First-principles data

Ti3Zr2N5 in R-3m, No. 166, neutral Zr vacancy, 40-atom supercell, referenced to the pure elements
functional: DFT-PBEsol
defect formation energy: 3.3 eV

YGaSe3 in P3m1, neutral Se vacancy (next to 3 Ga), 35-atom cell, from the pure elements
functional: DFT (LDA)
remark: doubtful: it includes the strain energy of another functional's geometry
defect formation energy: 3.1 eV

MoVN2 in P-6m2, No. 187, neutral vanadium vacancy, 32-atom supercell, referenced to the pure elements
functional: DFT-PBEsol
defect formation energy: 3.5 eV

β-Si3N4, neutral N interstitial, in the silicon-rich limit, using a cell of 28 atoms
functional: DFT (LDA)
remark: doubtful: it includes the strain energy of another functional's geometry
defect formation energy: 7.2 eV

ZnAgMg2 in Fm-3m, No. 225, neutral Zn antisite on the Mg site, 32-atom supercell, referenced to the pure elements
functional: PBE+D3(BJ)
remark: doubtful: it includes the strain energy of another functional's geometry
defect formation energy: 0.5 eV

chalcopyrite LiInTe2 in I-42d, neutral Li interstitial, 32-atom cell, from the pure elements
functional: PET-OMat-S+D3(BJ) (machine-learned potential)
defect formation energy: -0.9 eV

Al8Zr2CaSr in Cm, No. 8, neutral Al interstitial, 36-atom supercell, referenced to the pure elements
functional: DFT-PBE
remark: doubtful: it includes the strain energy of another functional's geometry
defect formation energy: 3.4 eV

NbTaC2 in P-6m2, No. 187, neutral Nb vacancy, 32-atom supercell, referenced to the pure elements
functional: MACE-MPA-0 (machine-learned potential)
defect formation energy: 4.4 eV

Cd2BaSb2 in P-3m1, No. 164, neutral Sb vacancy, 30-atom supercell, referenced to the pure elements
functional: DFT-PBEsol
defect formation energy: 2.1 eV

SrAu2 in P6/mmm, neutral Au interstitial, 36-atom cell, Sr-rich
functional: MACE-MPA-0 (machine-learned potential)
defect formation energy: 1.6 eV

TaSbO5 in C2/m, neutral O vacancy (next to 1 Sb and 2 Ta), 28-atom cell, from the pure elements
functional: DFT-PBE
remark: doubtful
defect formation energy: 3.4 eV

Al2Ga2PAs3 in P3m1, No. 156, neutral As vacancy (next to 1 Al and 3 Ga), 32-atom supercell, referenced to the pure elements
functional: DFT-PBE
defect formation energy: 3.0 eV